Computed values

formula & symmetry & system & theory & remark & substitution energy [eV] \\
\hline
alpha-germanium monotelluride & - & Sn replacing Ge, 1 in 27 & HSE06 & - & -0.28 \\
2H-YCuO2 & P63/mmc & Cd substituting for Cu, 1 in 8 & HSE06 & doubtful: it includes the strain energy of another functional's geometry & 1.80 \\